Simulation summary

r2SCAN gives Cd2BeSSe2 [No. 119] a static relative permittivity of 9.5.
optB86b-vdW predicts that Mg3ZnO4 [P4/mmm] has an enthalpy of formation of -2.61 eV/atom.
PBEsol predicts that Ag5Ge2 [No. 166] has a DOS within ~0.2 eV of EF of 0.316 states/eV per atom.
PBEsol gives Cu2ClBr [P3m1] a unit cell dimension a of 3.843 angstrom, a c-axis lattice parameter of 6.367 angstrom, a mass per unit volume of 4.943 g/cc and an average nearest-neighbor distance ⟨dNN⟩ of 2.321 angstrom.
PBE+D3(BJ) predicts that Au7Cu3 [C2] (-3% biaxial strain in the (100) plane) (remark: doubtful: the k-mesh, or the interpolation on it, may be too coarse) has a DOS within ~0.2 eV of EF of 0.287 states/eV per atom.
LDA predicts that CoSnSb2 [No. 160] has a DOS within ~0.2 eV of EF of 0.847 states/eV per atom and a mean Fermi speed of 4.021 10⁵ m/s.
PBE gives Hf2AlTiC4 [No. 47] (uniaxially strained by +0.5% along [100]) a DOS within ~0.2 eV of EF of 0.331 states/eV per atom.
PBE+D3(BJ) gives W2SeTe3 [P3m1] a Hill-averaged shear modulus GH of 43.15 GPa, an E_Hill of 101.2 GPa, a C11 of 157.6 GPa, a C12 of 25.94 GPa and a C13 of 15.14 GPa.